First-principles data

a lone Fe adatom at a square-microfaceted A step on Hf(0001) was studied in RPBE (remark: functionals disagree on its spin; the slab's magnetism may be an artefact), where its energy at the step's foot relative to the terrace equals -0.848 eV. Within r²SCAN molecular dynamics, one impact of a neutral 50 eV Ar atom on fluorinated monoclinic HfO2 (-111) with 18.3 fluorine atoms per square nanometre, after 4.6 replacements per square nanometre of an O atom by 2 fluorine atoms (normal incidence, impact line 0.85 Å from a F atom 2.1 Å below the top and 1.61 Å from a Hf atom 2.9 Å below the top, slab at 0 K, at peak force on the projectile) (remark: one trajectory, not a mean) is found to have a force on the projectile of 35.8 eV/Å, a distance from the projectile to the nearest F atom of 1.49 Å, a depth of the projectile (below the host's highest atom, negative above it) of 1.24 Å and a kinetic energy of the projectile of 32.25 eV. Within TASK, the O_N defect near the interface of Si3N4 with the polar faces of GaN (interface 1 (Si3N4 on Ga-polar GaN(0001)), 1.4 Å into the GaN) (remark: one site in one model; one charge is only metastable; the same calculation in HSE06 missed its lab check) is found to have a transition level above valence band of GaN (+1/-1) of 3.47 eV. A missing O atom adjacent to Sr on the La site in A-type lanthanum oxide (charge 0, spin 1/2, on the O site with 6 La at a mean 2.73 Å, about Cs symmetry, nucleus: La with 6 O at 2.30 to 2.72 Å, with the most spin) was studied in PBEsol on HSE06 geometries, where its net spin on the atom (in its Voronoi cell) equals 0.130 electrons. Within PBEsol on r²SCAN geometries, an extra Ti atom in amorphous HfO2 (charge +3, Fermi level at mid-gap, mean over cells' lowest sites) (remark: not checked against measurements; a learned potential made the glass; the glass settled further in some cells; this method may prefer other sites) is found to have a solution energy (against bulk Ti) of -2.48 eV and a solution energy (against a free Ti atom) of -8.30 eV. The reaction O-ZnMe* + H2O → O-Zn(OH)* + CH4 (co-reactant's ligand exchange; following O-H* + ZnMe2 → O-ZnMe* + CH4; the grafted Zn is bonded to two O of the surface) on amorphous InGaZnO4 with a surface OH density of 6.9 nm⁻² (A_cell = 1.16 nm²) was studied in HSE06-D3(BJ)//r²SCAN+rVV10 (remark: one patch of a glass that a learned potential made), where its lowest unoccupied level of the slab (after the step, with any gaseous product gone, relative to vacuum) equals -3.09 eV. Within rev-vdW-DF2, the reaction Co(acac)2* → Co(CH3C(O)CHC(CH2)O)(acac)* + H* on Co/Si-terminated CoSi(100) precovered with 5.1 CH3 per nm² (1.56 nm² cell, acac: acetylacetonate) is found to have a C-H distance in the transition state (breaking bond) of 1.53 Å, a magnitude of the transition state's imaginary frequency (rigid slab) of 935 cm-1, a net Bader charge on the adsorbate in the transition state of -0.54 e and a zero-point correction to the forward barrier of -0.13 eV. Within r²SCAN on HSE06 geometries, Ti on the Si site adjacent to P on the Si site in 4H-silicon carbide (No. 186) (4H polytype, charge 0, spin 1/2, on the quasi-cubic site of Si and the quasi-cubic site of Si, about C1 symmetry, nucleus: Ti with 4 C at 2.02 to 2.11 Å, part of the defect and with the most spin) (remark: not checked against measurements) is found to have a quadrupole coupling eQVzz/h of ⁴⁷Ti of 25.0 MHz. One impact of a neutral 25 eV Xe atom on clean (111) surface of copper (incidence along the surface normal, impact parameters of 0.71 Å and 1.90 Å with respect to two first-layer Cu atoms, surface temperature 0 K, depth counted downward from the top host atom) was studied in r²SCAN molecular dynamics (remark: one trajectory, not a mean), where its distance from the projectile to its nearest atom (at 1.3 fs) equals 4.38 Å, its distance from the projectile to its nearest atom (at 11.6 fs) equals 3.77 Å, its distance from the projectile to its nearest atom (at 22.3 fs) equals 3.13 Å, its distance from the projectile to its nearest atom (at 33 fs) equals 2.51 Å, its distance from the projectile to its nearest atom (at 44.2 fs) equals 1.93 Å and its distance from the projectile to its nearest atom (at 51.9 fs) equals 1.76 Å. The removal of one surface atom as GaF3(g) on initially unpassivated GaAs(110) with fluorine adsorbed to an areal density of 4.4 atoms/nm² (1.35 nm² slab cell) was studied in rev-vdW-DF2//r²SCAN+rVV10 (remark: not checked against measurements; a rebuilt layer, which a real surface needn't reach; an upper bound), where its removal energy (at the easiest site found, with any ligands taken from the surface) equals 3.04 eV. The reaction N-H* + SiH2(NEt2)2 → N-SiH2(NEt2)* + HNEt2 (first ligand exchange) on Si(100)-(2×1), with one NH2 and one H on each dimer, and every NH2 on the same side of the row (1.18 nm² cell) was studied in r²SCAN+rVV10 (remark: crowded by its periodic images), where its zero-point correction to the activation barrier (from the adsorbed state) equals 0.00 eV and its zero-point correction to the transition-state energy (relative to the separated reactants) equals -0.01 eV. a shorted capacitor of tetragonal (P42/nmc) Hf0.5Zr0.5O2 (100) between Ru(0001) electrodes (8 cation planes thick, ordered alloy, clamped to the polar phase's lattice, pseudocubic indices, fourfold axis in the plane along the polar phase's long axis, hcp Ru strained to fit the film, abrupt single-domain model, at the narrower of its two interfaces) was studied in r²SCAN+rVV10 (remark: not checked against measurements; the electrode is strained by up to 5.9%; the film reconstructed here), where its distance from the film's outermost cations to the electrode's first plane equals 2.80 Å, its buckling of the electrode's first plane equals 0.24 Å, its Bader charge of the nearer half of the electrode equals 0.09 e/nm², its mean Bader charge of the film's outermost O equals -1.18 e and its greatest height of the film's O beyond its outermost cations equals 1.34 Å. Within harmonic transition-state theory on rev-vdW-DF2, the reaction Ni(EtCp)* → Ni(cyclo[C(CHCH3)CHCHCHCH])* + H* on Al-terminated NiAl(100) (remark: this method missed its lab check on barriers) is found to have a log10 of the forward rate constant in s⁻¹ (200 °C) of 6.4, a log10 of the forward rate constant in s⁻¹ (300 °C) of 7.3, a log10 of the forward rate constant in s⁻¹ (400 °C) of 8.0 and a log10 of the backward rate constant in s⁻¹ (300 °C, per site at unit coverages) of 4.2. Within r²SCAN on r²SCAN+rVV10 geometries, the reaction Sn-O + CH3OH → Sn-OCH3 + H-O of one molecule with one Sn-O bond in amorphous SnO2 (at the bond with the lowest transition state found) (remark: barely checked against measurements; a learned potential made the glass; probably about 0.2 eV too low, to judge by coupled cluster on molecules; the search is unsure in glasses with a metal; the molecule may have easier ways to react; the attacked bond doesn't fully break; includes the molecule's move from another atom, where it may react more easily) is found to have an activation barrier (from the molecule's lowest state beside the bond) of 0.66 eV. The reaction O-H* + O-Mg(C5H5)* → (O)2Mg* + CpH (later ligand exchange; following O-H* + MgCp2 → O-Mg(C5H5)* + CpH; the grafted Mg is bonded to one O and one OH of the surface) on α-cristobalite SiO2(101) with 4.9 single silanols per nm² (1.63 nm² cell) was studied in HSE06-D3(BJ)//r²SCAN+rVV10 (remark: may be largely strain), where its calculated gap of the thin slab with its surface states (after the step, with any gaseous product gone) equals 6.39 eV, its highest occupied level of the slab (after the step, with any gaseous product gone, relative to vacuum) equals -7.94 eV and its lowest unoccupied level of the slab (after the step, with any gaseous product gone, relative to vacuum) equals -1.56 eV. Within PBEsol, a missing O atom adjacent to S on the O site in hafnium silicate (No. 141) (in the energetically most favorable arrangement on its migration route) (remark: not checked against measurements) is found to have a relaxation volume (charge +2, Fermi level at the valence band top) of 8.5 Å³ and a relaxation volume (charge +2, Fermi level at the conduction band bottom) of 15.9 Å³. A C atom (in C16H41N4Ta; bonded to N and 3 C) of reacted Ta(NtBu)(NEt2)3 (turned into C16H41N4Ta (with H2 from the slab, on O)) on amorphous Al2O3 with 7.2 OH groups/nm² (surface coverage 0.45 nm⁻²) was studied in r²SCAN ΔSCF on r²SCAN+rVV10 geometries (remark: not checked against measurements; one small patch, and a learned potential made the glass; the surface is metastable, as it has a lower form; other products may be lower), where its core-level C 1s binding-energy shift (relative to C bonded to N and 3 C in gaseous Ta(NtBu)(NEt2)3) equals -0.04 eV, its initial-state part of the C 1s shift (relative to C bonded to N and 3 C in gaseous Ta(NtBu)(NEt2)3) equals 0.48 eV and its final-state (screening) part of the C 1s shift (relative to C bonded to N and 3 C in gaseous Ta(NtBu)(NEt2)3) equals -0.52 eV. Within HSE06-D3(BJ)//r²SCAN+rVV10, the reaction O-H* + O-TiBr3* → (O)2TiBr2* + HBr (later ligand exchange; following O-H* + TiBr4 → O-TiBr3* + HBr; the grafted Ti is bonded to one O and one OH of the surface) on hydroxylated anatase TiO2(001) surface with a terminal OH density of 4.7 nm⁻² (in-plane supercell area 1.28 nm²) (remark: r2SCAN+rVV10 missed its lab check on barriers) is found to have an activation barrier of 0.50 eV and a reverse barrier (from the adsorbed products) of 0.36 eV. a single Si vacancy in the near-interface region of Si3N4 on (111)-oriented Si (in Si, 3.7 Å from interface 1, site coordinated by 4 Si, EF at the Si VBM, chemical potential referenced to Si) was studied in HSE06 (remark: one site in one model; not checked against measurements), where its formation energy (charge +2) equals 2.37 eV. Within HSE06 on r²SCAN+rVV10 geometries, substitutionally doped 2H-MoSe2 (P63/mmc, S on Se, site fraction 6.25%, N_S = 2.0×10²¹ cm⁻³) (bulk layered host at its undoped r2SCAN+rVV10 lattice constants, regularly spaced neutral dopants, without spin-orbit effects) (remark: this method missed its lab check) is found to have a calculated change in the band gap on doping (between the host-like band edges) of 0.005 eV. Within r²SCAN+rVV10, a shorted FeCAP made of (001)-oriented Pca21 HfO2 and (111)-oriented, titanium-terminated TiN electrodes (8 cation planes thick, rock-salt TiN strained to fit the film, abrupt single-domain model, polarization counted from cubic fluorite, with 1/2 O removed and 1/2 N added for each outermost cation at its top interface, polarized away from the top interface, at the interface that the polarization points away from) (remark: not checked against measurements) is found to have a distance from the film's outermost cations to the electrode's first plane of 2.76 Å, a buckling of the electrode's first plane of 0.17 Å, a Bader charge of the nearer half of the electrode of 6.92 e/nm², a mean Bader charge of the film's outermost N of -1.80 e, a mean Bader charge of the film's outermost O of -1.39 e and a greatest height of the film's N beyond its outermost cations of 1.48 Å. Within HSE06-D3(BJ) on r²SCAN+rVV10 geometries, SnSSe (S-Sn-Se from the top) on PtSe2 halfway between AbC AbC and AbC BcA stacking (stacking written from the bottom layer up, anion sites capitalized, lattice mismatch fully accommodated by strain) (remark: not checked against measurements; sensitive to the layer spacing, which this method didn't relax) is found to have an energy relative to AbC AbC stacking of 31.91 meV per unit cell. H in-diffusion at the ferromagnetic Ni(111) surface (adsorbed hydrogen at 14.7 atoms per nm² (7 per cell), only the most loosely bound atom below the surface, moving from its most favorable site at most 2.15 Å deep to the most favorable one between 2.15 and 4.3 Å deep) was studied in RPBE on rescaled rev-vdW-DF2 geometries (remark: not checked against measurements), where its overall barrier (without zero-point energy) equals 0.51 eV. CH3CH2OH(ad) → CH2CH2OH(ad) + H(ad) on Cp/Rh(111) (Cp precoverage 1.9 × 10¹⁴ cm⁻²) (slab cell with a surface area of 1.57 nm²) was studied in optB88-vdW//rev-vdW-DF2 (remark: not checked against measurements), where its reaction energy (each species adsorbed separately) equals 0.09 eV.